low-density amorphous InGaZnO$_4$ (4.75 g/cm³), O atom (bonded to 1 In, 1 Ga and 1 Zn; 3.59 Å from the defect) at interstitial H (charge +1; as a hydroxyl; nearest metals Zn at 2.4 Å, Zn at 2.4 Å, Ga at 2.7 Å, In at 2.9 Å and Zn at 3.4 Å) by r2SCAN (remark: not checked against measurements; a learned potential made the glass; without the cell's charged background, about 0.2 eV higher per unit of positive charge; with the core hole its sign may differ) → O 1s BE shift (initial state only) vs. mean O BE of the defect-free film -0.34 eV, O 1s binding energy shift in the initial-state approximation, relative to the same atom without the defect 0.15 eV
amorphous In-Ga oxide (In:Ga = 3:1), O atom (bonded to 2 In and 1 Ga; 2.96 Å from the defect) at interstitial H (charge -1; as a hydroxyl; nearest metals In at 2.6 Å, Ga at 2.6 Å, In at 2.8 Å, In at 2.8 Å and In at 3.1 Å) by r2SCAN (remark: not checked against measurements; a learned potential made the glass; it may ionize in a larger cell; metals trap two of the electrons, and in HSE06 such forms are almost never as stable as charge +1; includes a lasting rearrangement of the glass; without the cell's charged background, about 0.2 eV higher per unit of positive charge; with the core hole its sign may differ) → O 1s BE shift (initial state only) vs. mean O BE of the defect-free film -0.12 eV, O 1s binding energy shift in the initial-state approximation, relative to the same atom without the defect 0.77 eV
amorphous In-Ga-Zn oxide (In:Ga:Zn = 1:1:2), O atom (bonded to 1 In and 2 Ga; 3.20 Å from the defect) at an O vacancy (charge 0; the missing O was bonded to 1 In, 1 Ga and 2 Zn; nearest metals Zn at 1.8 Å, Ga at 2.1 Å, In at 2.5 Å, Zn at 2.6 Å and Zn at 2.9 Å) by r2SCAN (remark: not checked against measurements; a learned potential made the glass; with the core hole its sign may differ) → O 1s BE shift (initial state only) vs. mean O BE of the defect-free film 0.33 eV, O 1s binding energy shift in the initial-state approximation, relative to the same atom without the defect -0.46 eV
amorphous indium gallium zinc oxide with an atomic ratio of In:Ga:Zn = 5:1:6, O atom (bonded to 1 In, 1 Ga and 2 Zn; 3.02 Å from the defect) at interstitial H (charge -1; as a hydroxyl; nearest metals Zn at 2.1 Å, In at 2.4 Å, Zn at 2.5 Å, Zn at 2.6 Å and Zn at 2.9 Å) by r2SCAN (remark: not checked against measurements; a learned potential made the glass; the structure isn't a minimum in HSE06; it may ionize in a larger cell; metals trap two of the electrons, and in HSE06 such forms are almost never as stable as charge +1; includes a lasting rearrangement of the glass; without the cell's charged background, about 0.2 eV higher per unit of positive charge; with the core hole its sign may differ) → O 1s BE shift (initial state only) vs. mean O BE of the defect-free film 0.21 eV, O 1s binding energy shift in the initial-state approximation, relative to the same atom without the defect 0.15 eV
amorphous indium gallium zinc oxide with an atomic ratio of In:Ga:Zn = 3:1:1, O atom (bonded to 1 In and 3 Zn; 3.18 Å from the defect) at an O vacancy (charge 0; the missing O was bonded to 3 In; nearest metals In at 1.7 Å, In at 2.0 Å, In at 2.6 Å, Zn at 3.3 Å and In at 3.6 Å) by r2SCAN (remark: not checked against measurements; a learned potential made the glass; with the core hole its sign may differ) → O 1s BE shift (initial state only) vs. mean O BE of the defect-free film -0.19 eV, O 1s binding energy shift in the initial-state approximation, relative to the same atom without the defect -0.14 eV
amorphous indium gallium zinc oxide with an atomic ratio of In:Ga:Zn = 2:2:1, O atom (of a hydroxyl; neighbours In at 2.09 Å (which has 5 O), In at 2.28 Å (6 O); H at 0.977 Å; 0.98 Å from the defect) at interstitial H (charge +1; as a hydroxyl; nearest metals In at 2.4 Å, In at 2.6 Å, Ga at 2.7 Å, In at 3.1 Å and In at 3.3 Å) by r2SCAN (remark: not checked against measurements; a learned potential made the glass; includes a lasting rearrangement of the glass; without the cell's charged background, about 0.2 eV higher per unit of positive charge; with the core hole its sign may differ) → O 1s BE shift (initial state only) vs. mean O BE of the defect-free film 0.46 eV, O 1s binding energy shift in the initial-state approximation, relative to the same atom without the defect 0.47 eV
amorphous In-Zn-O with In:Zn = 1:3, O atom (bonded to 2 In and 2 Zn; 3.33 Å from the defect) at interstitial H (charge +1; as a hydroxyl; nearest metals Zn at 2.5 Å, Zn at 2.5 Å, Zn at 2.5 Å, Zn at 2.6 Å and Zn at 2.7 Å) by r2SCAN (remark: not checked against measurements; a learned potential made the glass; without the cell's charged background, about 0.2 eV higher per unit of positive charge; with the core hole its sign may differ) → O 1s BE shift (initial state only) vs. mean O BE of the defect-free film -0.03 eV, O 1s binding energy shift in the initial-state approximation, relative to the same atom without the defect -0.01 eV
amorphous In-Ga-Zn oxide (In:Ga:Zn = 4:2:3), O atom (neighbours Zn at 1.99 Å (which has 4 O), In at 2.20 Å (5 O), In at 2.21 Å (6 O), In at 2.28 Å (6 O)), defect-free, quenched sample 4 by r2SCAN (remark: not checked against measurements; a learned potential made the glass) → O 1s BE shift (initial state only) vs. mean O BE of the defect-free film -0.18 eV
amorphous Ga-Zn-O with Ga:Zn = 1:5, O atom (bonded to 4 Zn; 3.96 Å from the defect) at interstitial H (charge +1; as a hydroxyl; nearest metals Zn at 2.4 Å, Zn at 2.6 Å, Zn at 2.6 Å, Zn at 2.6 Å and Zn at 2.7 Å) by r2SCAN (remark: not checked against measurements; a learned potential made the glass; without the cell's charged background, about 0.2 eV higher per unit of positive charge; with the core hole its sign may differ) → O 1s BE shift (initial state only) vs. mean O BE of the defect-free film 0.14 eV, O 1s binding energy shift in the initial-state approximation, relative to the same atom without the defect 0.07 eV
amorphous indium gallium zinc oxide with an atomic ratio of In:Ga:Zn = 1:1:4, O atom (bonded to 1 In and 3 Zn; 2.85 Å from the defect) at interstitial H (charge -1; as H on metal; nearest metals Zn at 1.6 Å, Zn at 1.8 Å, In at 2.9 Å, Zn at 3.0 Å and In at 3.3 Å) by r2SCAN (remark: not checked against measurements; a learned potential made the glass; usually not the lowest form at this charge; without the cell's charged background, about 0.2 eV higher per unit of positive charge; with the core hole its sign may differ) → O 1s BE shift (initial state only) vs. mean O BE of the defect-free film -0.14 eV, O 1s binding energy shift in the initial-state approximation, relative to the same atom without the defect 0.10 eV
amorphous In-Zn-O with In:Zn = 2:1, O atom (bonded to 3 In and 1 Zn; 3.26 Å from the defect) at an O vacancy holding one H (charge +1; as H on metal; the missing O was bonded to 4 In; nearest metals In at 2.1 Å, In at 2.2 Å, In at 2.6 Å, In at 3.0 Å and In at 3.5 Å) by r2SCAN (remark: not checked against measurements; a learned potential made the glass; without the cell's charged background, about 0.2 eV higher per unit of positive charge; with the core hole its sign may differ) → O 1s BE shift (initial state only) vs. mean O BE of the defect-free film 0.03 eV, O 1s binding energy shift in the initial-state approximation, relative to the same atom without the defect -0.05 eV
amorphous In2O3, O atom (bonded to 3 In; 3.79 Å from the defect) at an O vacancy holding one H (charge -1; as H on metal; the missing O was bonded to 3 In; nearest metals In at 2.1 Å, In at 2.4 Å, In at 2.5 Å, In at 3.2 Å and In at 3.6 Å) by r2SCAN (remark: not checked against measurements; a learned potential made the glass; it may ionize in a larger cell; metals trap two of the electrons, and in HSE06 such forms are almost never as stable as charge +1; includes a lasting rearrangement of the glass; without the cell's charged background, about 0.2 eV higher per unit of positive charge; with the core hole its sign may differ) → O 1s BE shift (initial state only) vs. mean O BE of the defect-free film -0.09 eV, O 1s binding energy shift in the initial-state approximation, relative to the same atom without the defect -0.06 eV